{"formula": "InGa4P3As2", "sg": "No. 44", "xc": "PET-OMAD-S (machine-learned potential)", "bulk modulus [GPa]": 69}
{"formula": "GaAlAsSb", "sg": "Pmc21", "case": "+1% biaxial strain in the (100) plane, other dimensions held", "xc": "DFT-HSE06", "lowest optical phonon at the zone centre (negative if imaginary) [cm⁻¹]": 55.86}
{"formula": "AlBP2", "sg": "No. 160", "xc": "DFT-r2SCAN", "lattice constant a [Å]": 3.526, "lattice constant c [Å]": 17.83, "density [g/cm³]": 2.589, "mean distance to the nearest neighbour [Å]": 2.083, "shortest distance from P to its first shell of neighbours [Å]": 1.972, "longest distance from P to its first shell of neighbours [Å]": 2.367}
{"formula": "MgCd3S2TeSe", "sg": "No. 8", "xc": "DFT (LDA)", "electron effective mass [electron masses]": 0.10}
{"formula": "BiCu2Sn4", "sg": "No. 166", "xc": "DFT-HSE06", "remark": "without LO-TO splitting", "highest zone-center phonon [cm⁻¹]": 154}
{"formula": "Nb2Mo3Si", "sg": "No. 65", "xc": "WC", "remark": "doubtful: it includes the strain energy of another functional's geometry", "energy of mixing from Nb5Si and Mo5Si in the Cmmm structure [meV/atom]": -43.68}
{"formula": "V2MoFe", "sg": "No. 225", "xc": "DFT-r2SCAN", "remark": "without LO-TO splitting", "highest zone-center phonon [cm⁻¹]": 274}
{"formula": "Mg3GaN", "sg": "No. 221", "xc": "DFT (LDA)", "formation energy [eV per atom]": -0.5}
{"formula": "Sc2S3", "sg": "R-3c", "xc": "DFT-PBEsol", "remark": "without LO-TO splitting", "highest zone-center phonon [cm⁻¹]": 344}
{"formula": "LuHf2Ir3Co3In3", "sg": "Imm2", "xc": "DFT-r2SCAN", "remark": "not the ground state", "volume [Å³ per atom]": 17}
{"formula": "TaNb2", "sg": "No. 63", "xc": "SG4", "volume [Å³ per atom]": 18}
{"formula": "Sc2Si", "sg": "No. 189", "xc": "DFT-r2SCAN", "density [g/cm³]": 3.232, "mean distance to the nearest neighbour [Å]": 2.805, "lattice constant a [Å]": 7.338, "lattice constant c [Å]": 3.899, "mean distance from the Sc site to its first shell of neighbours [Å]": 3.002}
{"formula": "NiP", "sg": "No. 63", "case": "cell parameters taken from MoP", "xc": "AM05", "density of states within about 0.2 eV of the Fermi level [states/eV per atom]": 0.550, "mean Fermi velocity [10⁵ m/s]": 4.802}
{"formula": "Y3BiO2S4", "sg": "No. 8", "xc": "DFT (LDA)", "volume [Å³ per atom]": 19}
{"formula": "Sc3AuGa3Si2", "sg": "No. 189", "xc": "DFT-HSE06", "density of states within about 0.2 eV of the Fermi level [states/eV per atom]": 0.429}
{"formula": "CuFeSe2", "sg": "No. 115", "case": "cell parameters taken from MnFeSe2", "xc": "PBEsol+DMFT", "computed band gap [eV]": 0.0}
{"formula": "MgCd2Zn2O5", "sg": "No. 160", "xc": "DFT-PBEsol", "formation energy [eV per atom]": -1.5}
{"formula": "Ag3AlGa2O6", "sg": "C2/m", "case": "+2% uniaxial strain along [001]", "xc": "DFT-r2SCAN", "volume [Å³ per atom]": 12}
{"formula": "V3Mo", "sg": "No. 12", "xc": "PET-OMAD-S (machine-learned potential)", "volume [Å³ per atom]": 14}
{"formula": "ScGa2AlN4", "sg": "No. 166", "xc": "OFR2", "hole mass (harmonic mean over directions) [m_e]": 0.698}
{"formula": "MoRh5", "sg": "No. 189", "xc": "DFT-PBEsol", "resistivity times mean free path, ρλ (in the basal plane) [10⁻¹⁶ Ω m²]": 10.10, "resistivity times mean free path, ρλ (along c) [10⁻¹⁶ Ω m²]": 4.841, "Poisson's ratio (Hill average)": 0.301, "longitudinal speed of sound in a polycrystal [km/s]": 6.279, "transverse speed of sound in a polycrystal [km/s]": 3.348, "elastic Debye temperature [K]": 465.2}
{"formula": "HfMoGe", "sg": "No. 62", "xc": "vdW-DF3-opt2", "volume [Å³ per atom]": 17}
{"formula": "In5N2PAs2", "sg": "No. 160", "xc": "PET-OMAD-S (machine-learned potential)", "volume [Å³ per atom]": 22}
{"formula": "VWCN", "sg": "No. 156", "xc": "PET-OMat-S (machine-learned potential)", "elastic constant C44 [GPa]": 196.7, "Poisson's ratio (Hill average)": 0.223, "longitudinal speed of sound in a polycrystal [km/s]": 7.624, "transverse speed of sound in a polycrystal [km/s]": 4.554, "elastic Debye temperature [K]": 702.2}